Simulation summary

MoPt2 in Immm, biaxially strained by -1% in the (010) plane by SevenNet-l3i5 (machine-learned potential) -> energy relative to the unstrained cell 2.314 meV/atom, mean in-plane stress, positive in tension -2.442 GPa
Hf3SSe3Te2 in Cm, biaxially strained by -1.6% in the (100) plane by r2SCAN+D3(BJ) (remark: doubtful: the gap is so narrow that the bands may be crossed or inverted) -> calculated band gap 0.02 eV
Al4As3GaN2 in I-4m2, pressurized to 3 GPa by r2SCAN+D3(BJ) -> calculated band gap 0.00 eV
As4CdGa2Sn in I-42m by DFT-PBEsol (remark: without LO-TO splitting) -> highest zone-center phonon 244 cm-1
Al2Ca2O5 in Immm by MACE-MPA-0 (machine-learned potential) -> volume 18.0 Å³/atom
As5Ga in Cc, pressurized to 8 GPa by r2SCAN-L -> calculated band gap 0.00 eV
HfTiNi2Ge4 in P4mm by HISS (remark: without LO-TO splitting) -> highest zone-center phonon 283 cm-1
Al3Ni3RuTi in Amm2, under uniaxial strain of +1.6% in the [100] direction by DFT-r2SCAN -> calculated band gap 0.00 eV